PBEsol run on CsAlTe2 (cesium aluminum telluride) (I4/mcm), (100) face, film thickness 13.4 Å finished: electron affinity = 3.09 eV
HSE06 run on La2PoH4 (R-3m), neutral Po monovacancy (V_Po), 49-atom simulation cell finished: calculated widest gap near the Fermi level = 1.493 eV, calculated gap between filled and empty levels = 0.668 eV
HSE06 run on Hg3ZnTe4 (R3m), (11-20) surface, 9.1 Å film finished: calculated smallest direct gap = 1.540 eV
r2SCAN run on Fe-Ir-Zn-Ga compound FeIr4ZnGa2 (P4/mmm), Ge dopant on a Ga site (Ge_Ga) (site 1 of 2), on 1 of 8 sublattice sites finished: substitution energy = 0.74 eV
HISS run on Eu-Zn-Cu-Ga compound EuZnCuGa2 (I212121) finished: net moment = 1.43 μB/atom
HSE06 run on WPtNi2 (I-4m2) finished: density of states within about 0.2 eV of the Fermi level = 0.451 states/eV per atom, mean Fermi velocity = 4.125 10⁵ m/s
r2SCAN run on Co-Cu compound CoCu8 (I4/mmm), (001) face, film thickness 5.3 Å finished: spin polarisation near the Fermi level = -8.15 %, largest spin moment on one atom = 1.930 μB
SOGGA11-X run on pyrite-type SnO2 (Pa-3) finished: calculated widest gap near the Fermi level = 4.672 eV, calculated gap between filled and empty levels = 4.672 eV; vs expt.: SnO2 (P42/mnm): band gap = 3.5 eV (n-type electrode)
r2SCAN run on Mn6Sn2CN (C2/m) finished: calculated band gap = 0.00 eV
HISS run on RbLiCdS2 (rubidium lithium cadmium sulfide) (C2/m), (010) face, film thickness 8.4 Å finished: electron affinity = 2.28 eV
HSE06 run on Sr-Al-Sn compound Sr5Al5Sn (P-6m2), Pb dopant on an Al site (Pb_Al) (3-fold site), on 1 of 20 sublattice sites finished: substitution energy = -0.49 eV
PBEsol+DMFT run on Pt-Ni compound Pt3Ni5 (P4/mmm), (110) face, film thickness 3.8 Å finished: largest lasting moment of a d shell in the paramagnet = 0.667 μB, largest instantaneous moment of a d shell = 1.077 μB, mass enhancement of the quasiparticles = 2.689